Calculated properties

C (Fd-3m), S on C's site next to interstitial H, net spin 1 μB at charge 0 and 0 μB at charge -1
functional: HSE06
remark: such values missed their lab check
PL band width W(0 K) for hole capture by the -1 state: 0.35 eV

SiC (P6₃mc), Te on Si's site at the triple Shockley stacking fault (5,3) on (0001), 4H polytype, Zhdanov numbers counted towards the Si face, charge 0
functional: r²SCAN (VASP)
Bader charge on Te at the site closest to the fault plane: 1.2 e
minimum Te–C separation for the site nearest the fault plane: 2.080 Å
off-site shift Δr(Te) at the site closest to the fault: 0.31 Å
Bader charge on Te in the bulk-like region far from the fault: 1.2 e
d_min(Te–C) far from the fault: 2.110 Å
off-center displacement of Te far from the fault: 0.34 Å

a-InGaO (In:Ga = 3:1), O atom (bonded to 4 In; to 3 In and 1 Ga without the defect; 3.02 Å from the defect) at an O vacancy (charge 0; the missing O was bonded to 3 In and 1 Ga; nearest metals In at 1.5 Å, In at 2.4 Å, Ga at 2.5 Å, In at 2.6 Å and In at 2.8 Å)
functional: LAK on r²SCAN geometries
remark: such values missed their lab check; a learned potential made the glass; it may ionize in a larger cell; includes a lasting rearrangement of the glass; the sign means little, as η is near 1
nuclear quadrupole coupling constant C_Q of ¹⁷O: -2.11 MHz

ZnO, Mo(Zn), charge +3, spin 1/2, about Cs symmetry, nucleus: Zn with 4 O at 1.90 to 2.20 Å, 3.12 Å from the atom with the most spin, mean of 2 alike
functional: r²SCAN on HSE06 geometries
⁶⁷Zn electric quadrupole coupling e²qQ/h: 40.0 MHz
Voronoi atomic spin population ρ: 0.007 electrons

h-BN, nearest-neighbor Mg(B)–Va(N) pair, at the measured lattice, charge -1, spin 1/2, about Cs symmetry, nucleus: N with 3 B at 1.47 Å and 1 Mg at 2.34 Å, 4.09 Å from the atom with the most spin
functional: r²SCAN on HSE06 geometries
C_Q(¹⁴N): 0.15 MHz
Voronoi atomic spin population ρ: 0.010 electrons

amorphous In-Ga-Zn oxide (In:Ga:Zn = 3:1:2), In atom (neighbours O at 2.05, 2.16, 2.23 and 2.23 Å; H at 1.87 Å; nearest metal Zn at 3.13 Å; 1.87 Å from the defect) at an O vacancy with one H 3.6 Å away (charge -1; as H on metal; the missing O was bonded to 3 In and 1 Ga; the metals nearest to the vacant site are Zn at 1.5 Å, Ga at 1.6 Å, In at 2.5 Å, Zn at 2.8 Å and Zn at 3.5 Å)
functional: r²SCAN
remark: not checked against measurements; a learned potential made the glass; it may ionize in a larger cell; metals trap two of the electrons, and in HSE06 such forms are almost never as stable as charge +1; without the cell's charged background, about 0.2 eV higher per unit of positive charge; with the core hole its sign may differ
initial-state In 1s binding energy relative to the average for indium in the defect-free film: 0.17 eV
initial-state indium 1s core-electron binding energy minus that of the same atom without the defect: -0.16 eV

La₂Si₂O₇ in the amorphous state, one H2O molecule, at one cell's bottleneck, in a ring of 2 La, 3 Si and 5 O atoms, centred 1.29 Å from the nearest atom of the undisturbed glass, closest contact H to O 1.82 Å
functional: r²SCAN on r²SCAN+rVV10 geometries
remark: not checked against measurements; a learned potential made the glass; bonds of the glass change; for the intact gas, which may also react with the glass; a lower path may be missing
permeation barrier (highest point on the lowest-barrier path through the glass, relative to the free gas): 0.88 eV

Co substituting for Si at the coincidence interface of C54 TiSi2(001) with Ti-terminated TiN(111), one solute atom per 1.38 nm², matched at 7:19 surface cells, rotated by 4.2°, TiN strained by -3.1% and -3.6%, with a the shortest axis and c the longest
functional: RPBE
remark: the same calculation in r2SCAN missed its lab check; an idealized interface, with no sites tried inside the TiN; may depend strongly on the coverage; the host has moments that may be an artifact; the interface was relaxed in a higher electronic state; the conductor would break within itself first
Rice-Wang embrittlement energy per solute atom, signed negative for embrittlers and positive for cohesion enhancers, solute ending up on the TiSi₂ fracture surface: -0.34 eV